Calculated properties

1. alpha-quartz SiO2 in P3221, Ge on Si's site next to interstitial Li, charge 0, spin 1/2, about C1 symmetry, nucleus: O with 1 Si at 1.61 Å, 1 Li at 1.87 Å and 1 Ge at 1.88 Å, 1.88 Å from the atom with the most spin: PBEsol on HSE06 geometries (remark: this charge is never the stable one) isotropic ¹⁷O hyperfine coupling a -32.2 MHz, axial ¹⁷O hyperfine coupling b (A∥ = a + 2b) -2.31 MHz, quadrupole coupling eQVzz/h of ¹⁷O -5.45 MHz, net spin on the atom (in its Voronoi cell) 0.016 electrons
2. F on O's site in amorphous InGaZnO4 (cooled at 270 K/ps), at an O site originally bonded to Ga at 1.84 Å, Zn at 2.05 Å, In at 2.14 Å, Zn at 2.18 Å: HISS (remark: a learned potential made the glass; not checked against measurements; one site in one model) Fermi level, counted upwards from the conduction band minimum, at which the ion takes two electrons and parts into a neutral O vacancy and a distant ion (charge +1) 0.05 eV
3. the aqueous cleavage of the Si-H bond of SiH(SiH3)2-H (a cluster model of silicon) by OH⁻, 2 further explicit waters, etchant at 1 mol/L, associative path: r2SCAN-D4/SMD//B3LYP-D4 (remark: this method missed its lab check; the change with temperature is unreliable; rough, as its top isn't a saddle) log10 of the Eyring rate per bond in s⁻¹ (80 °C, 1 mol/L of etchant) 4.5
4. bare monoclinic HfO2(001), O atom (bonded to H and O, and to Hf of the surface) of intact adsorbed H2O2, coverage 0.95 per nm²: r2SCAN ΔSCF on r2SCAN+rVV10 geometries (remark: its lab check passed, but had no case like this; the surface is metastable, as it has a lower form; at best metastable, as a reacted form is lower; a bond of the surface opens; less sure, as electrons probably drifted into a level that the hole pulls down) core-level O 1s binding energy (from the vacuum level of the adsorbate-free surface, calibrated to one measured line) 541.15 eV, core-level O 1s binding-energy shift (relative to the substrate's own line) 5.10 eV, final-state (screening) part of the O 1s shift (relative to the substrate's own line) 1.35 eV
5. otherwise clean AlAs(110), reaction CH3* → CH2* + H* (decomposition of an adsorbed fragment; the group's H moves to a surface Al atom that is two bonds from its site, and its C atom bonds to a surface As atom that is bonded to its site) at two bonded surface atoms (Al-CH3 and As-H), 1.36 nm² cell: rev-vdW-DF2//r2SCAN+rVV10 (remark: not checked against measurements) reaction energy 1.22 eV
6. aqueous oxidation of the Ge-Ge bond of Ge(OH)2-Ge on an edge of a ten-atom cage cut from germanium and capped with H, as on a (100) face (a cluster model of germanium) by HO2⁻, 3 further explicit waters, etchant at 1 mol/L, multistep oxidation: ωB97M-V/C-PCM//B3LYP-D4 (remark: this method missed its lab check; the change with temperature is unreliable; ωB97M-V's barriers for Ge and SiGe are far above those from measured etch rates) log10 of the Eyring rate per bond in s⁻¹ (80 °C, 1 mol/L of etchant) 2.9
7. AlN, defect pair of a substitutional germanium impurity at the aluminum site and interstitial nitrogen, charge +1, spin 1/2, about Cs symmetry, nucleus: N with 4 Al at 1.85 to 1.91 Å, 3.64 Å from the atom with the most spin, mean of 2 alike: DD-PBE0 on HSE06 geometries isotropic ¹⁴N hyperfine coupling a 3.90 MHz, axial ¹⁴N hyperfine coupling b (A∥ = a + 2b) 1.49 MHz, quadrupole coupling eQVzz/h of ¹⁴N -0.66 MHz, net spin on the atom (in its Voronoi cell) 0.025 electrons
8. 3C-SiC in F-43m, substitutional silver impurity at the silicon site, 3C polytype, charge -1, spin 1, about C3v symmetry, nucleus: C with 4 Si at 1.87 to 1.89 Å, 2.91 Å from the atom with the most spin, mean of 3 alike: PBEsol on HSE06 geometries isotropic ¹³C hyperfine coupling a 2.63 MHz, axial ¹³C hyperfine coupling b (A∥ = a + 2b) 1.43 MHz, net spin on the atom (in its Voronoi cell) 0.025 electrons
9. Si(111) with one F on each top Si atom, etch step (*Si)2SiF2 + Cl(g) → (*Si)SiClF2 + *Si• (Cl• breaking the Si-Si back bond; once the site has reacted with 1 F2), 1.15 nm² cell: r2SCAN+rVV10 (remark: not checked against measurements; an adsorbed atom starts beneath the surface; its electronic state is in doubt; without the halogen atom's spin-orbit coupling) reaction energy (from the separated reactants to the product) -2.39 eV
10. nitrogen vacancy near the HfO2/GaN(0001) interface, 0.9 Å into the GaN from interface 2, the N face, (000-1), of GaN against HfO2, at a site bonded to 3 Ga + 1 Hf: HSE06 (remark: one site in one model) net spin moment (charge state -3) 0.00 μB, shortest distance across the vacancy, Ga-Hf (charge state -3) 2.74 Å
11. hydroxylated (-111) face of monoclinic-phase ZrO2 bearing 4.5 bridging OH groups per square nanometer, surface O atom (bonded to H and Zr, and to Al of the adsorbate; 0.4 Å above the adsorbate-free surface's top heavy atom) beside intact adsorbed AlMe2(OiPr), coverage 0.75 per nm²: r2SCAN+rVV10 (remark: a bond of the surface opens) bond length O-H 0.96 Å, bond length O-Zr 2.19 Å, bond length O-Al (to the adsorbate) 1.84 Å
12. glassy Hf2Si2O5N2, reaction Hf-O + NH3 → Hf-NH2 + H-O of one molecule with one Hf-O bond, at one 2.03 Å bond picked as typical, with the attacked Hf bonded to 5 O and 1 N, and the leaving O to 1 Si and 2 Hf at angles of 84° and 131° to the bond: rev-vdW-DF2 on r2SCAN+rVV10 geometries (remark: barely checked against measurements; a learned potential made the glass; other bonds change too; probably about 0.2 eV too low, to judge by coupled cluster on molecules; the search is unsure in glasses with a metal; the attacked bond doesn't fully break) transition-state energy (relative to the free gas and the empty glass) 1.92 eV
13. unmodified aluminum (111), ordered monolayer of C6H6O (R-OH → RO* + ½ H2, R = phenyl), 4.84 molecules per nm², 2 per cell: rev-vdW-DF2 (remark: this kind of calculation missed its lab check; such changes were mostly too negative; a thicker slab binds a little more weakly) change in work function on coating -0.27 eV
14. unmodified rhodium (111), ordered monolayer of the alkyne C12H5F17 (R-C≡CH → RCC* + ½ H2, R = 1H,1H,2H,2H-perfluorodecyl): rev-vdW-DF2 (remark: this kind of calculation missed its lab check) packing density with the lowest energy per molecule (out of 2.3, 2.68 and 3.22) 2.68 molecules/nm²
15. IrSi in Pnma, P migration by the interstitial mechanism, at rest P takes a site of Si and pushes that atom out: r²SCAN (remark: not checked against measurements; the lowest interstitial has a host atom off its site, which may take a high barrier to reach; in the undisturbed crystal it would dissolve less, bind to vacancies more strongly and perhaps move faster; one hop wasn't confirmed by a DFT saddle, so a barrier may be higher) migration barrier for diffusion in three dimensions (without zero-point energy) 1.73 eV, migration barrier for diffusion in three dimensions (with zero-point energy) 1.72 eV
16. polar Pca2₁ HfO2 containing Ba on 6.25% of cation sites together with compensating O-site vacancies on 3.12% of O sites, (001) film at -2% biaxial strain, one quasi-random Hf30Ba2O62 cell: r2SCAN+rVV10 (remark: not checked against measurements) lattice constant a 5.173 Å, lattice constant b 4.913 Å, lattice constant c 5.171 Å
17. a single Ir adatom at a B step (with a triangular microfacet), with Ti in every second site of its edge, of Ir(111): transition-state theory on PBEsol with r2SCAN+rVV10's prefactor (remark: the same calculation in r2SCAN+rVV10 missed its lab check on barriers; the adatom is metastable, as it's lower once it enters or rearranges the surface; the added element's arrangement is assumed; the prefactor is assumed, and may be tenfold off) rate per path of descending the step by exchange (25 °C) 3e+09 s⁻¹, rate per path of descending the step by exchange (100 °C) 1.2e+10 s⁻¹, rate per path of descending the step by exchange (250 °C) 5.5e+10 s⁻¹
18. alpha-Al2O3 in R-3c, N on O's site next to Si on Al's site, charge +1, spin 1/2, about C1 symmetry, nucleus: O with 4 Al at 1.85 to 2.02 Å, 2.69 Å from the atom with the most spin: HSE06 isotropic ¹⁷O hyperfine coupling a -10.3 MHz, axial ¹⁷O hyperfine coupling b (A∥ = a + 2b) -5.68 MHz, quadrupole coupling eQVzz/h of ¹⁷O 2.41 MHz, field-gradient asymmetry η 0.51, net spin on the atom (in its Voronoi cell) 0.032 electrons, net s spin on the atom (in its PAW sphere) 0.001 electrons
19. the reaction HCOOH* → CHOH* + O* on Ru(0001) precovered with 1.3 chd per nm², 1.59 nm² cell, chd: 1,3-cyclohexadiene: optB88-vdW//rev-vdW-DF2 (remark: the same calculation in rev-vdW-DF2 missed its lab check on clean surfaces' barriers; the search may have missed a lower arrangement of the layer) activation barrier from the adsorbed reactant 0.66 eV
20. antipolar Pbca ZrO2 (001) slab in vacuum (6 cation layers), indexed on a 10.1 × 5.3 × 5.1 Å cell, bare, doped with 2 Y for Zr and 1 O vacancy per 53 Å² cell, dopants in the second cation layer: LDA on r2SCAN+rVV10 geometries (remark: the same calculation in r2SCAN+rVV10 missed its lab check; the doped film is only metastable with the dopants in the middle; includes a rearrangement of a face with the dopants in the middle) segregation energy from the film's middle (negative if favorable) -0.602 eV per Y
21. clean Ge(111)-2×2 with adatoms, reaction SbH3(g) → SbH2* + H* (dissociative adsorption; SbH2 goes to the Ge adatom and H to the Ge rest atom) at an adatom and the nearest rest atom (bare Ge and bare Ge), 1.66 nm² cell: r2SCAN+rVV10 zero-point correction to the activation barrier (from the adsorbed state) -0.05 eV, zero-point correction to the transition-state energy (relative to the separated reactants) -0.04 eV, zero-point correction to the adsorption energy before reaction 0.01 eV, zero-point correction to the reaction energy (from the separated reactants to the product) 0.06 eV
22. Si substituting for one Ni atom at a depth of 4.3 Å in Al-terminated NiAl(100): RPBE on rescaled rev-vdW-DF2 geometries (remark: the same calculation in rev-vdW-DF2 missed its lab check on pure metals; the clean slab may be magnetic) substitution energy (Si taken from solid Si, Ni returned to ferromagnetic solid Ni) 2.12 eV
23. bilayer of GaSe-type Ga2SSe (S-Ga-Ga-Se from the bottom) on PtSe2 in AbC BccB stacking, sites lettered from the bottom, anions in capitals, strained to a common lattice: optB86b-vdW (remark: not checked against measurements) valence band maximum relative to the vacuum above -5.417 eV, conduction band minimum relative to the vacuum above -4.146 eV
24. amorphous indium zinc oxide with an atomic In:Zn ratio of 2:1, Zn atom (bonded to 4 O; 3.89 Å from the defect) at an O vacancy (charge +2; the missing O was bonded to 3 In and 1 Zn; nearest metals In at 2.3 Å, In at 2.5 Å, In at 2.6 Å, In at 2.8 Å and Zn at 2.9 Å): r²SCAN (remark: not checked against measurements; a learned potential made the glass; includes a lasting rearrangement of the glass; without the cell's charged background, about 0.2 eV higher per unit of positive charge; with the core hole its sign may differ) initial-state Zn 1s binding-energy shift (relative to its element's mean in the defect-free film) 0.25 eV, initial-state Zn 1s binding-energy shift (relative to the same atom without the defect) -0.27 eV
25. SiO2 on 4H-SiC(1-100), O atom (bonded to 1 C at 1.26 Å and 1 Si at 1.74 Å with an angle of 134°; bonded to the added C; 1.2 Å into the amorphous SiO2 from the interface) at interstitial C (charge 0; 1.1 Å into the amorphous SiO2 from the interface) in a stack: HSE06 ΔSCF (remark: atoms' shifts narrowly missed their lab check; one small model of the interface) core-level O 1s binding-energy shift (relative to the mean line inside the amorphous SiO2 without the defect) 1.25 eV